Relaxed structures from a DFT study of a Si vacancy near the interface of SiO2 on 4H-SiC(1-100)

They can include metastable forms and reference structures, such as a clean host or a free molecule. Learned potentials proposed many of the starting structures, and made any amorphous part.

A periodic cell (C80H4O69Si111, charge -1, net moment 3 μB), relaxed in r2SCAN:
264
Lattice="12.3112 0 0 0 10.0772 0 -0.1149 0.7693 25.09" pbc="T T T"
Si 7.608 5.173 0.211
Si 4.518 5.293 0.19
C 7.746 7.084 0.227
C 1.486 7.212 0.248
C 4.599 7.207 0.167
H 3.072 10.071 0.204
Si 1.464 5.319 0.317
Si 10.727 5.155 0.364
C 10.731 7.049 0.382
Si 3.001 2.817 1.148
C 9.136 4.549 1.142
C 6.06 4.587 1.07
Si 3.06 7.795 1.149
Si 6.146 7.781 1.094
Si 12.269 2.666 1.159
C 12.286 4.554 1.174
C 3.013 4.705 1.183
Si 9.204 7.768 1.22
Si 12.273 7.778 1.194
C 3.057 9.671 1.227
C 6.144 9.671 1.221
C 9.178 9.662 1.2
C 12.226 9.655 1.196
Si 6.056 2.718 1.26
Si 9.148 2.707 1.27
Si 1.494 0.219 2.045
C 1.501 2.109 2.025
Si 7.657 0.199 2.136
Si 10.715 0.196 2.11
Si 4.586 0.265 2.113
C 7.609 2.091 2.118
C 10.728 2.09 2.081
C 4.489 2.213 2.205
Si 6.085 5.164 2.904
Si 9.159 5.201 2.932
Si 3.029 5.26 2.949
C 6.136 7.088 2.882
C 12.293 7.118 2.948
C 3.068 7.156 2.93
Si 12.269 5.217 2.952
C 9.214 7.101 2.958
C 4.196 2.882 3.596
Si 1.516 2.735 3.8
Si 10.739 2.703 3.843
C 4.521 4.42 3.779
C 1.495 4.617 3.837
C 7.63 4.579 3.812
C 10.722 4.592 3.821
Si 7.668 7.723 3.832
Si 10.752 7.734 3.842
Si 1.527 7.77 3.829
Si 4.624 7.776 3.803
C 1.528 9.666 3.825
C 4.637 9.669 3.845
C 7.696 9.598 3.87
C 10.757 9.62 3.861
Si 7.588 2.648 3.953
C 3.166 2.192 4.565
Si -0.012 0.193 4.722
Si 3.104 0.246 4.672
Si 9.223 0.168 4.745
C -0.009 2.088 4.709
C 9.231 2.057 4.737
Si 6.182 0.29 4.751
Si 1.51 5.233 5.613
Si 4.593 5.165 5.559
Si 7.653 5.204 5.586
Si 10.738 5.219 5.599
C 1.521 7.128 5.607
C 4.612 7.088 5.558
C 7.684 7.098 5.602
C 10.758 7.11 5.614
Si 6.178 2.641 6.35
Si 3.104 2.721 6.415
Si -0.015 2.706 6.478
Si 9.222 2.687 6.496
C 3.056 4.6 6.491
C 6.12 4.571 6.458
C 9.21 4.581 6.485
C 12.276 4.596 6.497
Si -0.021 7.743 6.5
Si 3.079 7.745 6.462
Si 6.149 7.726 6.472
Si 9.217 7.732 6.495
C -0.013 9.63 6.497
C 3.072 9.649 6.457
C 6.158 9.603 6.504
C 9.234 9.614 6.515
C 1.539 2.081 7.314
C 4.611 2.076 7.311
Si 4.617 10.265 7.343
C 7.693 2.051 7.36
C 10.776 2.083 7.401
Si 7.69 10.243 7.381
Si 1.533 10.264 7.357
Si 10.768 10.261 7.396
Si 6.127 5.201 8.217
Si 3.069 5.222 8.271
Si 9.215 5.216 8.259
Si 12.272 5.222 8.278
C -0.026 7.115 8.289
C 3.076 7.121 8.26
C 6.156 7.098 8.251
C 9.223 7.109 8.275
Si 1.516 2.693 9.1
Si 4.612 2.699 9.053
Si 7.672 2.693 9.106
C 1.503 4.585 9.143
C 7.664 4.582 9.094
Si 1.529 7.742 9.144
Si 4.638 7.727 9.135
C 1.518 9.629 9.147
C 4.609 9.611 9.119
Si 10.766 2.706 9.182
C 4.615 4.586 9.165
C 10.739 4.598 9.212
Si 7.684 7.735 9.153
Si 10.741 7.742 9.183
C 7.698 9.618 9.159
C 10.772 9.63 9.18
C 3.069 2.042 9.908
C 6.12 2.061 9.954
C 9.21 2.072 10.024
Si 3.077 10.224 10
Si 6.142 10.255 9.989
Si 9.231 10.266 10.048
C 0.009 2.094 10.096
Si -0.006 10.266 10.076
Si 7.656 5.223 10.837
Si 1.496 5.229 10.909
C 1.531 7.121 10.928
C 4.674 7.106 10.93
C 7.692 7.121 10.944
Si 4.658 5.212 10.97
Si 10.728 5.25 11.015
C 10.724 7.143 10.998
Si 3.048 2.692 11.601
Si 6.078 2.668 11.702
C 3.044 4.581 11.743
Si 9.221 2.679 11.789
C 9.131 4.555 11.774
Si 3.122 7.691 11.771
Si -0.016 7.758 11.806
Si 6.184 7.793 11.829
C 3.086 9.562 11.792
C 6.149 9.667 11.764
C 9.234 9.685 11.844
Si 0.002 2.748 11.914
C 6.215 4.541 11.854
C -0.034 4.644 11.927
Si 9.186 7.807 11.878
C -0.006 9.62 11.881
C 1.625 2.043 12.645
C 4.527 2.083 12.589
C 7.614 2.111 12.63
Si 4.602 10.269 12.649
C 10.751 2.082 12.71
Si 1.58 10.216 12.681
Si 7.659 10.323 12.671
Si 10.774 10.287 12.787
O 8.706 4.938 13.149
O 3.285 6.92 13.233
O -0.054 7.1 13.314
Si 2.997 5.327 13.446
Si 7.16 4.441 13.514
O 6.389 7.49 13.466
O 8.984 7.557 13.518
Si 0.092 5.5 13.61
H 10.69 2.476 13.734
O 7.317 2.83 13.886
O 2.132 2.511 13.951
Si 3.776 2.768 14.118
H 4.633 9.817 14.057
O 1.572 5.236 14.198
O 1.725 9.712 14.218
O 7.619 9.718 14.192
O 4.012 4.396 14.327
Si 7.662 8.088 14.335
O 10.833 9.83 14.368
O 11.391 5.093 14.805
O 6.652 5.117 14.86
O 4.206 2.077 15.492
O 2.794 7.74 15.747
Si 1.762 9 15.661
O 7.653 7.815 15.934
Si 11.191 9.415 15.895
O 0.239 8.521 15.971
Si 11.34 4.69 16.369
Si 6.114 5.163 16.377
O 11.023 3.104 16.463
O 5.08 6.413 16.458
O 9.957 8.685 16.61
O 2.284 10.103 16.744
O 11.522 0.621 16.806
Si 3.991 7.529 16.834
Si 4.2 2.843 16.917
O 5.49 3.789 16.963
O 2.958 3.864 17.099
O 0.454 4.938 17.141
O 10.131 5.462 17.097
O 4.627 9.03 17.097
Si 8.504 8.36 17.241
O 7.427 5.274 17.266
Si 11.7 2.04 17.478
O 0.938 2.432 17.727
Si 3.588 10.155 17.718
Si 1.536 3.936 17.845
O 4.175 1.577 17.937
Si 8.801 5.543 18.018
O 7.772 9.648 17.963
O 3.257 7.106 18.223
O 8.674 7.152 18.349
O 11.029 2.15 18.938
O 8.891 4.377 19.161
O 3.179 9.601 19.188
O 1.811 4.349 19.382
Si 8.011 10.215 19.502
Si 3.325 8.023 19.562
O 9.584 9.803 19.625
O 7.884 1.801 19.786
O 4.803 7.786 20.16
Si 8.553 3.265 20.329
O 11.678 8.169 20.36
Si 11.276 2.172 20.541
O 2.067 7.618 20.465
O 7 9.329 20.469
Si 10.658 9.387 20.758
Si 1.204 4.353 20.883
O 0.198 3.093 21.015
O 11.527 0.653 21.054
O 9.9 2.805 21.108
O 0.38 5.748 21.064
Si 0.599 7.357 21.083
Si 6.095 8.087 21.083
O 6.915 6.692 21.252
O 7.774 4.199 21.442
O 2.431 4.161 21.954
O 9.653 8.996 21.952
Si 7.785 5.666 22.18
O 9.223 6.451 22.355
O 5.477 8.382 22.537
O 0.614 7.915 22.583
Si 9.357 7.914 23.087
O 2.924 8.987 23.123
Si 2.734 4.528 23.508
Si 4.461 8.95 23.639
O 7.295 5.484 23.725
Si 1.394 8.816 23.66
O 0.738 10.323 23.682
O 4.085 5.44 23.76
O 4.939 10.515 23.78
O 10.456 0.889 23.904
O 7.592 0.952 23.911
O 1.445 5.447 23.903
O 7.982 8.263 23.92
H 10.666 5.512 24.042
O 10.641 8.142 24.052
Si 6.122 1.139 24.633
Si 11.953 1.053 24.572
Si 9.036 1.227 24.636
O 2.845 3.284 24.584
O 12.191 2.673 24.763
O 9.054 2.848 24.845
O 5.826 2.729 24.877

A periodic cell (C80H4O69Si111, charge -4), relaxed in r2SCAN:
264
Lattice="12.3112 0 0 0 10.0772 0 -0.1149 0.7693 25.09" pbc="T T T"
Si 7.618 5.15 0.224
Si 4.533 5.263 0.195
C 7.771 7.052 0.208
C 1.487 7.182 0.241
C 4.613 7.191 0.163
H 3.041 10.033 0.192
Si 1.491 5.292 0.325
Si 10.75 5.129 0.379
C 10.751 7.022 0.383
C 6.077 4.567 1.045
Si 3.065 2.742 1.119
Si 6.06 2.66 1.133
C 9.157 4.524 1.139
Si 6.178 7.78 1.074
Si -0.002 2.637 1.187
C -0.004 4.527 1.176
C 3.034 4.668 1.166
Si 3.056 7.764 1.159
Si 9.219 7.752 1.209
Si 12.287 7.757 1.201
C 3.039 9.606 1.202
C 6.188 9.645 1.151
C 9.207 9.642 1.192
C 12.237 9.631 1.205
Si 9.174 2.674 1.25
C 4.537 2.014 1.742
Si 4.588 0.255 2.023
C 1.529 2.076 2.033
Si 1.522 0.192 2.06
Si 7.658 0.188 2.106
Si 10.731 0.184 2.116
C 7.636 2.075 2.077
C 10.746 2.076 2.085
C 6.183 7.115 2.839
Si 6.069 5.185 2.907
Si 9.174 5.195 2.936
C 3.038 7.134 2.911
C 12.289 7.089 2.95
Si -0.005 5.186 2.964
Si 3.101 5.216 2.966
C 9.221 7.094 2.951
Si 1.583 2.678 3.842
C 1.524 4.585 3.843
C 7.65 4.582 3.809
C 10.737 4.588 3.821
C 4.597 4.747 3.804
Si 1.53 7.748 3.815
Si 4.612 7.731 3.781
Si 7.664 7.736 3.8
Si 10.755 7.729 3.836
C 1.504 9.616 3.825
C 4.606 9.622 3.804
C 7.681 9.604 3.85
Si 7.602 2.676 3.859
Si 10.749 2.697 3.853
C 10.745 9.616 3.869
Si -0.006 0.2 4.715
Si 3.068 0.229 4.695
Si 6.123 0.229 4.705
Si 9.195 0.196 4.727
C 9.229 2.084 4.72
C 12.272 2.09 4.71
C 2.9 1.994 4.807
C 6.276 1.995 4.803
Si 4.597 5.193 5.524
Si 1.531 5.21 5.604
Si 7.646 5.21 5.576
Si 10.743 5.215 5.596
C 1.522 7.113 5.615
C 4.604 7.124 5.607
C 7.67 7.109 5.596
C 10.752 7.111 5.62
Si 3.057 2.677 6.42
Si 6.125 2.675 6.414
Si -0.016 2.694 6.478
Si 9.201 2.692 6.487
C 3.06 4.584 6.504
C 6.125 4.58 6.477
C 9.209 4.589 6.492
C 12.276 4.591 6.506
Si -0.015 7.743 6.489
Si 3.079 7.742 6.479
Si 6.125 7.744 6.471
Si 9.202 7.743 6.478
C -0.021 9.629 6.507
C 3.056 9.61 6.501
C 6.135 9.611 6.503
C 9.214 9.63 6.514
Si 4.595 10.253 7.339
C 1.49 2.083 7.41
C 4.594 2.064 7.35
C 7.681 2.083 7.41
C 10.756 2.086 7.414
Si 1.528 10.277 7.357
Si 7.661 10.277 7.358
Si 10.756 10.267 7.384
Si 6.126 5.208 8.217
Si 3.061 5.207 8.26
Si 9.208 5.219 8.255
Si 12.271 5.217 8.272
C -0.032 7.114 8.299
C 3.065 7.103 8.292
C 6.151 7.102 8.267
C 9.214 7.116 8.279
Si 1.484 2.691 9.136
Si 4.598 2.691 9.068
Si 7.677 2.7 9.133
C 7.662 4.59 9.12
Si 1.523 7.739 9.148
Si 4.626 7.724 9.137
Si 7.676 7.744 9.148
C 4.601 9.607 9.144
Si 10.755 2.705 9.187
C 1.492 4.583 9.168
C 4.613 4.582 9.184
C 10.731 4.6 9.225
Si 10.736 7.745 9.174
C 1.504 9.623 9.171
C 7.686 9.627 9.162
C 10.76 9.633 9.189
C 3.056 2.04 9.938
C 6.115 2.063 9.985
Si 3.065 10.221 10.003
Si 6.133 10.257 9.994
Si 9.219 10.27 10.046
C -0.017 2.094 10.146
C 9.208 2.075 10.061
Si -0.018 10.268 10.079
Si 7.654 5.229 10.847
Si 1.489 5.23 10.912
Si 4.651 5.211 10.972
Si 10.72 5.252 11.014
C 1.521 7.121 10.951
C 4.668 7.105 10.952
C 7.687 7.128 10.96
C 10.717 7.146 11.009
Si 3.038 2.692 11.614
Si 6.074 2.669 11.715
Si 9.217 2.682 11.811
C 3.036 4.58 11.762
C 9.126 4.559 11.796
Si 3.113 7.689 11.782
Si -0.025 7.758 11.814
Si 6.177 7.793 11.837
C 3.076 9.561 11.815
C 6.143 9.668 11.784
Si -0.017 2.747 11.937
C 6.211 4.543 11.878
C -0.043 4.644 11.941
Si 9.181 7.81 11.879
C -0.019 9.62 11.901
C 9.225 9.687 11.857
C 4.521 2.085 12.612
C 1.614 2.046 12.667
C 7.607 2.113 12.656
Si 1.569 10.22 12.685
Si 4.594 10.269 12.658
Si 7.652 10.324 12.681
C 10.738 2.084 12.754
Si 10.763 10.288 12.792
O 8.702 4.939 13.178
O 3.274 6.921 13.255
O 12.245 7.104 13.332
Si 7.155 4.44 13.521
Si 2.986 5.327 13.452
O 6.387 7.491 13.486
O 8.986 7.56 13.532
Si 0.085 5.502 13.603
H 10.67 2.463 13.782
O 7.313 2.832 13.917
O 2.124 2.505 13.981
Si 3.766 2.769 14.125
H 4.625 9.824 14.072
O 1.559 5.238 14.213
O 1.706 9.733 14.239
O 7.619 9.721 14.211
Si 7.663 8.091 14.339
O 3.995 4.399 14.352
O 10.821 9.825 14.384
O 11.378 5.091 14.801
O 6.655 5.112 14.882
O 4.202 2.083 15.507
Si 1.755 9.013 15.668
O 2.791 7.758 15.754
O 7.659 7.814 15.945
Si 11.187 9.414 15.901
O 0.237 8.525 15.995
Si 11.316 4.688 16.356
Si 6.102 5.172 16.385
O 11.003 3.101 16.462
O 5.078 6.432 16.455
O 9.964 8.675 16.63
O 11.51 0.622 16.817
Si 3.991 7.548 16.833
O 2.274 10.109 16.766
Si 4.18 2.857 16.921
O 5.466 3.808 16.985
O 2.936 3.877 17.091
O 0.425 4.942 17.136
O 10.099 5.457 17.075
O 4.625 9.052 17.095
O 7.396 5.285 17.303
Si 8.508 8.354 17.252
Si 11.686 2.044 17.481
O 0.927 2.439 17.711
Si 3.582 10.166 17.732
Si 1.514 3.948 17.839
O 4.154 1.595 17.95
Si 8.79 5.536 18.027
O 7.781 9.641 17.976
O 3.263 7.122 18.219
O 8.681 7.146 18.359
O 11.027 2.165 18.939
O 8.903 4.355 19.146
O 3.191 9.604 19.2
O 1.791 4.367 19.363
Si 8.027 10.204 19.522
Si 3.352 8.022 19.573
O 9.605 9.812 19.625
O 7.889 1.793 19.781
O 4.846 7.79 20.118
Si 8.553 3.257 20.335
O 11.723 8.198 20.311
Si 11.283 2.182 20.548
O 2.1 7.6 20.464
O 7.021 9.319 20.479
Si 10.689 9.387 20.758
Si 1.199 4.389 20.88
O 11.551 0.663 21.036
O 0.194 3.122 20.995
O 0.358 5.777 21.024
O 9.901 2.8 21.107
Si 0.618 7.38 21.082
Si 6.111 8.07 21.101
O 6.931 6.675 21.232
O 7.768 4.196 21.415
O 2.433 4.223 21.913
O 9.696 8.959 21.934
Si 7.808 5.661 22.182
O 9.258 6.431 22.287
O 5.457 8.342 22.524
O 0.624 7.962 22.556
Si 9.392 7.874 23.079
O 2.942 8.983 23.116
Si 2.714 4.555 23.503
O 4.088 5.433 23.736
O 7.347 5.472 23.712
Si 1.418 8.811 23.686
Si 4.476 8.948 23.664
O 0.768 10.319 23.686
O 5.007 10.502 23.721
O 7.689 0.84 23.845
O 10.504 0.846 23.883
O 1.438 5.508 23.862
O 8.003 8.192 23.875
H 10.679 5.498 24.049
O 10.668 8.101 24.041
O 2.725 3.288 24.503
Si 11.982 1.036 24.596
Si 6.213 1.131 24.572
Si 9.084 1.185 24.623
O 6.156 2.751 24.677
O 12.188 2.655 24.772
O 9.112 2.807 24.823

A periodic cell (C80H4O69Si111, charge -3, net moment 1 μB), relaxed in r2SCAN:
264
Lattice="12.3112 0 0 0 10.0772 0 -0.1149 0.7693 25.09" pbc="T T T"
Si 7.613 5.15 0.219
Si 4.53 5.265 0.189
C 7.767 7.053 0.209
C 1.484 7.182 0.239
C 4.61 7.191 0.161
H 3.036 10.031 0.189
Si 1.488 5.293 0.319
Si 10.744 5.13 0.373
C 10.746 7.023 0.382
C 6.072 4.566 1.049
Si 3.064 2.747 1.105
Si 6.053 2.662 1.138
C 9.152 4.525 1.14
Si 6.173 7.777 1.07
Si 12.3 2.641 1.174
Si 9.169 2.676 1.25
C 12.303 4.53 1.174
C 3.031 4.67 1.166
Si 3.054 7.762 1.15
Si 9.215 7.75 1.208
Si 12.285 7.757 1.195
C 3.035 9.607 1.201
C 6.183 9.644 1.154
C 9.202 9.642 1.194
C 12.235 9.633 1.204
C 4.526 2.018 1.766
Si 4.585 0.254 2.01
C 1.526 2.079 2.022
Si 1.516 0.191 2.05
Si 7.656 0.186 2.105
Si 10.727 0.183 2.111
C 7.629 2.075 2.081
C 10.745 2.076 2.084
C 6.176 7.113 2.843
Si 6.064 5.181 2.906
Si 9.17 5.194 2.933
C 3.038 7.138 2.909
C 12.289 7.094 2.949
Si -0.014 5.193 2.956
Si 3.098 5.224 2.958
C 9.218 7.093 2.953
Si 1.558 2.709 3.796
Si 10.752 2.697 3.847
C 1.521 4.594 3.839
C 7.644 4.581 3.811
C 10.737 4.587 3.822
C 4.583 4.737 3.813
Si 1.528 7.744 3.814
Si 4.612 7.724 3.78
Si 7.663 7.732 3.803
Si 10.752 7.727 3.836
C 1.506 9.622 3.828
C 4.613 9.624 3.799
Si 7.599 2.68 3.855
C 7.68 9.603 3.852
C 10.744 9.615 3.868
Si -0.012 0.188 4.718
Si 3.082 0.177 4.686
Si 6.13 0.22 4.714
Si 9.196 0.191 4.73
C -0.015 2.083 4.714
C 9.23 2.081 4.723
C 2.903 2.001 4.802
C 6.26 1.996 4.808
Si 4.601 5.202 5.53
Si 1.528 5.215 5.606
Si 7.649 5.211 5.579
Si 10.742 5.216 5.596
C 1.523 7.114 5.614
C 4.606 7.128 5.606
C 7.671 7.109 5.597
C 10.753 7.111 5.619
Si 6.136 2.682 6.429
Si -0.017 2.7 6.481
Si 3.076 2.706 6.466
Si 9.207 2.695 6.491
C 3.063 4.593 6.507
C 6.127 4.583 6.479
C 9.21 4.59 6.492
C 12.278 4.592 6.505
Si -0.017 7.739 6.494
Si 3.08 7.739 6.481
Si 6.13 7.743 6.477
Si 9.204 7.741 6.483
C -0.021 9.627 6.508
C 3.055 9.617 6.496
C 6.137 9.612 6.505
C 9.216 9.629 6.515
Si 4.601 10.253 7.347
C 1.504 2.08 7.387
C 4.602 2.068 7.354
C 7.686 2.083 7.41
C 10.762 2.085 7.411
Si 1.524 10.265 7.366
Si 7.667 10.274 7.366
Si 10.756 10.265 7.389
Si 6.13 5.211 8.223
Si 3.066 5.215 8.271
Si 9.211 5.221 8.258
Si 12.272 5.219 8.276
C -0.03 7.114 8.299
C 3.068 7.109 8.29
C 6.154 7.104 8.267
C 9.217 7.117 8.28
Si 1.495 2.693 9.133
Si 4.606 2.695 9.081
Si 7.682 2.703 9.138
C 7.665 4.591 9.12
Si 4.631 7.725 9.143
C 4.604 9.609 9.142
Si 10.759 2.707 9.188
C 1.497 4.584 9.165
C 4.617 4.585 9.185
C 10.735 4.601 9.223
Si 1.524 7.738 9.152
Si 7.679 7.744 9.153
Si 10.737 7.745 9.179
C 1.508 9.624 9.169
C 7.689 9.628 9.163
C 10.763 9.633 9.188
C 3.061 2.041 9.935
C 6.121 2.064 9.986
Si 3.069 10.222 10.009
Si 6.137 10.258 9.999
C -0.008 2.094 10.132
C 9.213 2.076 10.058
Si -0.015 10.267 10.082
Si 9.222 10.27 10.05
Si 1.492 5.231 10.915
Si 7.657 5.23 10.851
C 1.525 7.122 10.948
Si 4.655 5.213 10.979
Si 10.723 5.253 11.018
C 4.671 7.107 10.951
C 7.69 7.129 10.959
C 10.719 7.146 11.008
Si 3.042 2.693 11.617
Si 6.078 2.671 11.721
Si 9.221 2.683 11.812
C 3.039 4.581 11.761
C 9.13 4.559 11.796
Si 3.116 7.691 11.784
Si -0.023 7.758 11.815
Si 6.18 7.795 11.84
C 3.079 9.562 11.813
C 6.145 9.669 11.783
Si -0.01 2.748 11.933
C 6.214 4.545 11.878
C -0.039 4.644 11.938
Si 9.184 7.811 11.883
C -0.014 9.621 11.897
C 9.228 9.688 11.856
C 4.523 2.086 12.61
C 1.618 2.046 12.663
C 7.612 2.114 12.655
C 10.745 2.084 12.745
Si 1.572 10.22 12.688
Si 4.597 10.27 12.661
Si 7.656 10.325 12.684
Si 10.767 10.288 12.794
O 8.706 4.94 13.175
O 3.277 6.921 13.252
O 12.248 7.103 13.329
Si 7.16 4.442 13.528
Si 2.989 5.328 13.456
O 6.389 7.491 13.484
O 8.986 7.56 13.53
Si 0.086 5.501 13.608
H 10.684 2.467 13.772
O 7.317 2.833 13.914
O 2.126 2.509 13.975
Si 3.769 2.77 14.129
H 4.628 9.822 14.072
O 1.562 5.238 14.212
O 1.71 9.729 14.236
O 7.62 9.719 14.21
O 4.001 4.399 14.348
Si 7.664 8.089 14.343
O 10.825 9.825 14.381
O 11.376 5.087 14.797
O 6.66 5.114 14.885
O 4.203 2.08 15.506
Si 1.755 9.01 15.67
O 2.791 7.755 15.752
O 7.657 7.812 15.946
Si 11.187 9.413 15.901
O 0.236 8.523 15.988
Si 11.314 4.686 16.356
Si 6.102 5.172 16.39
O 11.001 3.098 16.459
O 5.075 6.429 16.453
O 9.961 8.675 16.623
O 11.511 0.62 16.814
Si 3.99 7.546 16.834
O 2.273 10.108 16.764
Si 4.181 2.854 16.924
O 5.468 3.804 16.981
O 2.936 3.874 17.086
O 0.425 4.941 17.13
O 10.096 5.455 17.071
O 4.623 9.049 17.096
O 7.394 5.287 17.309
Si 8.507 8.354 17.253
Si 11.685 2.043 17.479
O 0.926 2.438 17.709
Si 3.581 10.163 17.732
Si 1.514 3.946 17.833
O 4.154 1.592 17.951
Si 8.79 5.537 18.029
O 7.779 9.641 17.974
O 3.26 7.118 18.22
O 8.684 7.147 18.36
O 11.025 2.161 18.938
O 8.904 4.357 19.15
O 3.186 9.602 19.2
O 1.789 4.367 19.359
Si 8.023 10.206 19.519
Si 3.347 8.02 19.572
O 9.6 9.811 19.626
O 7.887 1.794 19.782
O 4.839 7.788 20.125
Si 8.553 3.256 20.334
O 11.716 8.194 20.315
Si 11.28 2.18 20.546
O 2.095 7.599 20.467
O 7.018 9.319 20.479
Si 10.684 9.387 20.756
Si 1.195 4.385 20.872
O 11.546 0.661 21.041
O 0.194 3.116 20.997
O 0.355 5.772 21.027
O 9.9 2.798 21.109
Si 0.612 7.375 21.077
Si 6.11 8.071 21.095
O 6.93 6.676 21.235
O 7.768 4.193 21.421
O 2.431 4.219 21.91
O 9.692 8.962 21.937
Si 7.804 5.657 22.18
O 9.253 6.429 22.3
O 5.463 8.344 22.527
O 0.618 7.954 22.557
Si 9.387 7.877 23.077
O 2.939 8.98 23.116
Si 2.712 4.553 23.491
O 4.085 5.432 23.737
O 7.338 5.471 23.714
Si 1.414 8.807 23.676
Si 4.475 8.945 23.655
O 0.767 10.317 23.688
O 4.997 10.503 23.728
O 7.68 0.845 23.848
O 10.499 0.846 23.887
O 1.436 5.501 23.863
O 8.002 8.2 23.884
H 10.675 5.495 24.046
O 10.663 8.104 24.043
O 2.731 3.289 24.502
Si 11.979 1.035 24.589
Si 6.205 1.129 24.569
Si 9.078 1.186 24.621
O 6.133 2.748 24.69
O 12.187 2.655 24.769
O 9.105 2.807 24.827
